DFT results

Be2Mg3Se5 (R3m); r²SCAN; orientationally averaged effective hole mass (harmonic average) 0.608 m_e